Calculated properties

compound	symmetry	system	method	calculated E_g [eV]	experiment
ScGaN2	P4/mmm	uniaxial strain ε = -1.6% along [100]	HSE06	0.5	-
In2GaAl2As5	R3m	-2% biaxial strain parallel to (11-20)	GGA-PBEsol	0.2	-
Tl2SiBrI5	I4mm	-	LDA	0.0	-
Mg6CdSn	P4/mmm	-	GGA-PBEsol	0.0	-
trinickel aluminide	Pm-3m	at the lattice parameters of Pt3Al	GGA-PBEsol	0.0	unstrained Ni3Al (Cu3Au type, Pm-3m): band gap = 0 eV (a metal, no gap)
Nd2CuO4	I4/mmm	-1.5% uniaxial strain along [001]	LDA	0.0	-
GaAl4P5	R3m	-	GGA-PBEsol	1.4	-
RuCo2Si6	Immm	-	PW91	0.0	-